Computed values

formula, space group, functional, result
Ca2In2O5, No. 62, r2SCAN + SOC, valence spin splitting 0.00 meV; valence spin splitting coefficient α 0.00 eV Å; conduction spin splitting 0.00 meV; conduction spin splitting coefficient α 0.00 eV Å
Mn3NiPd4, No. 69, r2SCAN, largest spin moment within a sphere 4.13 μB